formula, symmetry, system, functional, result
Pd₂Si, P4/nmm, "(100)-oriented surface, 5.6 Å film", r²SCAN, ⟨d_NN⟩ 2.362 Å; film thickness measured between the outermost atomic centers 3.948 Å; shortest interatomic contact 2.322 Å
Mg₃Cd₂HgTe₆, Cm, "neutral Cd vacancy (V_Cd) (site 1 of 2), 36-atom cell, from the pure elements", r²SCAN, E_form 3.13 eV
Ga3AlP2As2, P-4m2, "Zn substituting for Al, 1 in 4", r²SCAN, substitutional energy 1.36 eV
Hf₂Cr₃Si, P6₃/mmc, "La incorporated on the Hf sublattice (La_Hf), 1 in 12", PBEsol, "near-Fermi-level density of states (DOS, window half-width ≈ 0.4 eV) 0.881 states/eV per atom"
BaAu2SnSb, I-4m2, "(100) surface, 7.1 Å film", HSE06, theoretical E_gap 0.00 eV
Bi₂SSe₂, R3m, "ultrathin sheet, 1 layer", LDA, average electron effective mass 0.11 mₑ
LaNi₂Zn₅, Immm, -, PBEsol, E_f -0.27 eV per atom
TaV₂SnS₈, P2/m, "In incorporated on the vanadium sublattice (In_V) (site 2 of 2), 1 in 4", r2SCAN+D3(BJ)-ATM, "near-Fermi-level density of states (DOS, window half-width ≈ 0.4 eV) 0.308 states/eV per atom; DOS spin polarization near E_F 75.73 %; total spin magnetic moment of the cell 3.989 μB; max. atomic spin moment m_s 1.636 μB"
AgCu₇, P4/mmm, "(110)-oriented surface, 7.4 Å film", HSE06, theoretical E_gap 0.00 eV
HfV₄W₄, Imm2, -, PBEsol, "near-Fermi-level density of states (DOS, window half-width ≈ 0.4 eV) 1.020 states/eV per atom; energy of mixing ΔE_mix (reference states: Hf₅W₄ and V₅W₄, both in space group I4/mmm) 40.05 meV atom⁻¹"
Zr3Ag5, P4/mmm, "(110) surface, 7.1 Å film", r²SCAN, workfunction 4.10 eV
TaVB3, Cmcm, "neutral V vacancy, 50-atom cell, from the pure elements", PBEsol, E_form 3.84 eV